1. amorphous phase of InGaZnO4 (3 K/ps quench), In atom (bonded to 5 O; 3.88 Å from the defect) at an O vacancy holding one H (charge +1; as H on metal; the missing O was bonded to 1 In, 1 Ga and 2 Zn; nearest metals Zn at 1.7 Å, Zn at 1.8 Å, Ga at 2.1 Å, In at 3.0 Å and Zn at 3.2 Å): LAK on r2SCAN geometries (remark: such values missed their lab check, which had only other elements; a learned potential made the glass; includes a lasting rearrangement of the glass) ¹¹⁵In NQCC (C_Q) 92 MHz